crystal & system & theory & remark & excess stress per surface in the direction of the 7.16 Å cell edge (positive values tensile) [N/m] & excess in-plane normal force per unit width per face perpendicular to the 7.16 Å cell edge (positive in tension) [N/m] & per-face excess shear stress magnitude along the 7.16 Å cell vector [N/m] \\
\hline
a free-standing (111) film of 5 cation layers cut from cubic P-43m HfO2 & with 1 HF taken up on each face per 44 Å² cell & r²SCAN+rVV10 & not checked against measurements; the film left that phase as it relaxed, and what it became depends on the search & 3.54 & 1.19 & 0.61 \\